DFT results

At the DFT (r2SCAN) level, Y2Cu4SnGe3 (space group P-4m2, #115) shows a states at the Fermi level per eV per atom of its element (Y 4d) of 0.48, a states at the Fermi level per eV per atom of its element (Cu 3d) of 0.12, a states at the Fermi level per eV per atom of its element (Sn 5s) of 0.082, a states at the Fermi level per eV per atom of its element (Sn 5p) of 0.30, a states at the Fermi level per eV per atom of its element (Ge 4s) of 0.047 and a states at the Fermi level per eV per atom of its element (Ge 4p) of 0.37. According to DFT (r2SCAN), TaNb2Mo3 (space group P4/mmm, #123) has a states at the Fermi level per eV per atom of its element (Ta 5d) of 0.36, a states at the Fermi level per eV per atom of its element (Nb 4d) of 0.39 and a states at the Fermi level per eV per atom of its element (Mo 4d) of 0.54. According to DFT (r2SCAN), TlEuOs2O8 (space group C2/c, #15) has a states at the Fermi level per eV per atom of its element (Tl 6s) of 0.056, a states at the Fermi level per eV per atom of its element (Tl 6p) of 0.041, a states at the Fermi level per eV per atom of its element (Eu 5d) of 0.033, a states at the Fermi level per eV per atom of its element (Eu 4f) of 2.53, a states at the Fermi level per eV per atom of its element (Os 5d) of 0.42 and a states at the Fermi level per eV per atom of its element (O 2p) of 0.12. According to DFT (r2SCAN), Y2Sc2Si2C (space group I4/mmm) has a states at the Fermi level per eV per atom of its element (Y 4d) of 0.12, a states at the Fermi level per eV per atom of its element (Sc 3d) of 0.054, a states at the Fermi level per eV per atom of its element (Si 3p) of 0.021 and a states at the Fermi level per eV per atom of its element (C 2p) of 0.016. According to DFT (r2SCAN), Y3BSe2 (space group Fddd) has a states at the Fermi level per eV per atom of its element (Y 4d) of 0.14, a states at the Fermi level per eV per atom of its element (B 2p) of 0.47 and a states at the Fermi level per eV per atom of its element (Se 4p) of 0.019. According to DFT (r2SCAN), Y8S11 (space group Cmcm, #63) has a states at the Fermi level per eV per atom of its element (Y 4d) of 0.29 and a states at the Fermi level per eV per atom of its element (S 3p) of 0.024. At the DFT (r2SCAN) level, LaIrAs (space group P63/mmc, #194) shows a states at the Fermi level per eV per atom of its element (La 5d) of 0.53, a states at the Fermi level per eV per atom of its element (La 4f) of 0.13, a states at the Fermi level per eV per atom of its element (Ir 5d) of 1.32, a states at the Fermi level per eV per atom of its element (As 4s) of 0.026 and a states at the Fermi level per eV per atom of its element (As 4p) of 0.77. According to DFT (r2SCAN), SrCaCu4Al2 (space group P-6m2, #187) has a states at the Fermi level per eV per atom of its element (Sr 4d) of 0.48, a states at the Fermi level per eV per atom of its element (Ca 3d) of 0.33, a states at the Fermi level per eV per atom of its element (Cu 3d) of 0.097 and a states at the Fermi level per eV per atom of its element (Al 3p) of 0.64. According to DFT (r2SCAN), BaAu4Zn6 (space group P-6m2) has a states at the Fermi level per eV per atom of its element (Ba 5d) of 0.90, a states at the Fermi level per eV per atom of its element (Au 5d) of 0.080 and a states at the Fermi level per eV per atom of its element (Zn 3d) of 0.007. At the DFT (r2SCAN) level, YGaGe (space group Cc) shows a states at the Fermi level per eV per atom of its element (Y 4d) of 0.15, a states at the Fermi level per eV per atom of its element (Ga 4s) of 0.026, a states at the Fermi level per eV per atom of its element (Ga 4p) of 0.058, a states at the Fermi level per eV per atom of its element (Ge 4s) of 0.023 and a states at the Fermi level per eV per atom of its element (Ge 4p) of 0.047. According to DFT (r2SCAN), Ni2Pt4Cu3 (space group C2/m, #12) has a states at the Fermi level per eV per atom of its element (Ni 3d) of 0.96, a states at the Fermi level per eV per atom of its element (Pt 5d) of 0.57 and a states at the Fermi level per eV per atom of its element (Cu 3d) of 0.20. At the DFT (r2SCAN) level, CaPd2Ge2 (space group I4/mmm, #139) shows a states at the Fermi level per eV per atom of its element (Ca 3d) of 0.41, a states at the Fermi level per eV per atom of its element (Pd 4d) of 0.36, a states at the Fermi level per eV per atom of its element (Ge 4s) of 0.050 and a states at the Fermi level per eV per atom of its element (Ge 4p) of 0.52. At the DFT (r2SCAN) level, La3Rh2Au2Ge4 (space group Immm, #71) shows a states at the Fermi level per eV per atom of its element (La 5d) of 0.84, a states at the Fermi level per eV per atom of its element (La 4f) of 0.093, a states at the Fermi level per eV per atom of its element (Rh 4d) of 0.48, a states at the Fermi level per eV per atom of its element (Au 5d) of 0.085, a states at the Fermi level per eV per atom of its element (Ge 4s) of 0.041 and a states at the Fermi level per eV per atom of its element (Ge 4p) of 0.34. At the DFT (r2SCAN) level, HfRh2P2 (space group P-3m1, #164) shows a states at the Fermi level per eV per atom of its element (Hf 5d) of 0.43, a states at the Fermi level per eV per atom of its element (Rh 4d) of 0.46 and a states at the Fermi level per eV per atom of its element (P 3p) of 0.22. At the DFT (r2SCAN) level, Ca2LaIn9 (space group P4/mmm, #123) shows a states at the Fermi level per eV per atom of its element (Ca 3d) of 0.38, a states at the Fermi level per eV per atom of its element (La 5d) of 0.68, a states at the Fermi level per eV per atom of its element (La 4f) of 0.13, a states at the Fermi level per eV per atom of its element (In 5s) of 0.097 and a states at the Fermi level per eV per atom of its element (In 5p) of 0.32. At the DFT (r2SCAN) level, LaRhGeSi (space group P21/m, #11) shows a states at the Fermi level per eV per atom of its element (La 5d) of 0.68, a states at the Fermi level per eV per atom of its element (La 4f) of 0.12, a states at the Fermi level per eV per atom of its element (Rh 4d) of 0.50, a states at the Fermi level per eV per atom of its element (Ge 4s) of 0.063, a states at the Fermi level per eV per atom of its element (Ge 4p) of 0.22 and a states at the Fermi level per eV per atom of its element (Si 3p) of 0.33. At the DFT (r2SCAN) level, Sr2Pt6GeAs (space group C2/m, #12) shows a states at the Fermi level per eV per atom of its element (Sr 4d) of 0.15, a states at the Fermi level per eV per atom of its element (Pt 5d) of 0.25, a states at the Fermi level per eV per atom of its element (Ge 4s) of 0.014, a states at the Fermi level per eV per atom of its element (Ge 4p) of 0.33, a states at the Fermi level per eV per atom of its element (As 4s) of 0.040 and a states at the Fermi level per eV per atom of its element (As 4p) of 0.37. At the DFT (r2SCAN) level, Cu2Au8Zn3 (space group Cmmm, #65) shows a states at the Fermi level per eV per atom of its element (Cu 3d) of 0.10, a states at the Fermi level per eV per atom of its element (Au 5d) of 0.057 and a states at the Fermi level per eV per atom of its element (Zn 3d) of 0.005. At the DFT (r2SCAN) level, Ba4GdPd3O12 (space group C2/m, #12) shows a states at the Fermi level per eV per atom of its element (Ba 5d) of 0.064, a states at the Fermi level per eV per atom of its element (Gd 5d) of 0.021, a states at the Fermi level per eV per atom of its element (Gd 4f) of 0.16, a states at the Fermi level per eV per atom of its element (Pd 4d) of 0.79 and a states at the Fermi level per eV per atom of its element (O 2p) of 0.44. According to DFT (r2SCAN), Nb2FeIr5 (space group Amm2, #38) has a states at the Fermi level per eV per atom of its element (Nb 4d) of 0.39, a states at the Fermi level per eV per atom of its element (Fe 3d) of 1.23 and a states at the Fermi level per eV per atom of its element (Ir 5d) of 0.43. At the DFT (r2SCAN) level, Ba2ZnIn3Ga4 (space group P-4m2, #115) shows a states at the Fermi level per eV per atom of its element (Ba 5d) of 0.32, a states at the Fermi level per eV per atom of its element (Zn 3d) of 0.010, a states at the Fermi level per eV per atom of its element (In 5s) of 0.034, a states at the Fermi level per eV per atom of its element (In 5p) of 0.24, a states at the Fermi level per eV per atom of its element (Ga 4s) of 0.057 and a states at the Fermi level per eV per atom of its element (Ga 4p) of 0.37. At the r2SCAN+rVV10 level, La2PtP (space group R-3m, #166) shows a states at the Fermi level per eV per atom of its element (La 5d) of 0.94, a states at the Fermi level per eV per atom of its element (La 4f) of 0.091, a states at the Fermi level per eV per atom of its element (Pt 5d) of 0.11 and a states at the Fermi level per eV per atom of its element (P 3p) of 0.20. According to DFT (r2SCAN), CaRuRhC2 (space group I-4m2) has a states at the Fermi level per eV per atom of its element (Ca 3d) of 0.19, a states at the Fermi level per eV per atom of its element (Ru 4d) of 0.46, a states at the Fermi level per eV per atom of its element (Rh 4d) of 0.25 and a states at the Fermi level per eV per atom of its element (C 2p) of 0.29. According to DFT (r2SCAN), Sc5Pt4Cu (space group P4/mmm) has a states at the Fermi level per eV per atom of its element (Sc 3d) of 0.53, a states at the Fermi level per eV per atom of its element (Pt 5d) of 0.21 and a states at the Fermi level per eV per atom of its element (Cu 3d) of 0.11. At the r2SCAN+rVV10 level, Fr2Te2Se3 (space group C2/m, #12) shows a states at the Fermi level per eV per atom of its element (Te 5s) of 0.004, a states at the Fermi level per eV per atom of its element (Te 5p) of 0.12 and a states at the Fermi level per eV per atom of its element (Se 4p) of 0.071. At the DFT (r2SCAN) level, Ca5AuSn4 (space group P4/mmm, #123) shows a states at the Fermi level per eV per atom of its element (Ca 3d) of 0.26, a states at the Fermi level per eV per atom of its element (Au 5d) of 0.034, a states at the Fermi level per eV per atom of its element (Sn 5s) of 0.050 and a states at the Fermi level per eV per atom of its element (Sn 5p) of 0.40. According to DFT (r2SCAN), Mg6PtIn3 (space group Pnnm, #58) has a states at the Fermi level per eV per atom of its element (Pt 5d) of 0.12, a states at the Fermi level per eV per atom of its element (In 5s) of 0.095 and a states at the Fermi level per eV per atom of its element (In 5p) of 0.50. According to DFT (r2SCAN), FePd4Au5 (space group C2/m, #12) has a states at the Fermi level per eV per atom of its element (Fe 3d) of 1.26, a states at the Fermi level per eV per atom of its element (Pd 4d) of 0.48 and a states at the Fermi level per eV per atom of its element (Au 5d) of 0.12. At the r2SCAN+rVV10 level, La3GaSb (space group P21/m, #11) shows a states at the Fermi level per eV per atom of its element (La 5d) of 0.57, a states at the Fermi level per eV per atom of its element (La 4f) of 0.050, a states at the Fermi level per eV per atom of its element (Ga 4s) of 0.006, a states at the Fermi level per eV per atom of its element (Ga 4p) of 0.15, a states at the Fermi level per eV per atom of its element (Sb 5s) of 0.004 and a states at the Fermi level per eV per atom of its element (Sb 5p) of 0.056. According to DFT (r2SCAN), Sc6As5Te (space group C2/m) has a states at the Fermi level per eV per atom of its element (Sc 3d) of 0.33, a states at the Fermi level per eV per atom of its element (As 4s) of 0.001, a states at the Fermi level per eV per atom of its element (As 4p) of 0.046, a states at the Fermi level per eV per atom of its element (Te 5s) of 0.001 and a states at the Fermi level per eV per atom of its element (Te 5p) of 0.047. According to DFT (r2SCAN), TiFePd4 (space group Cmmm, #65) has a states at the Fermi level per eV per atom of its element (Ti 3d) of 0.87, a states at the Fermi level per eV per atom of its element (Fe 3d) of 0.74 and a states at the Fermi level per eV per atom of its element (Pd 4d) of 0.25. According to DFT (r2SCAN), Ca8PdAg2 (space group Cm, #8) has a states at the Fermi level per eV per atom of its element (Ca 3d) of 0.55, a states at the Fermi level per eV per atom of its element (Pd 4d) of 0.073 and a states at the Fermi level per eV per atom of its element (Ag 4d) of 0.028.